Calculated properties

| crystal | symmetry | system | method | magnetic-ion share of the DMFT DOS at the gap edge where that share is smaller (0 if gapless or if a wide band sets the gap) [%] |
|---|---|---|---|---|
| tetragonal YCrFeSi<sub>2</sub> | I-4m2 | double counting: fixed, kelvin: 600 | PBEsol+DMFT at 600 K with a fixed double counting | 0.0 |
| antiperovskite Mn<sub>3</sub>IrN | - | double counting: fixed, kelvin: 600 | PBEsol+DMFT at 600 K with a fixed double counting | 0.0 |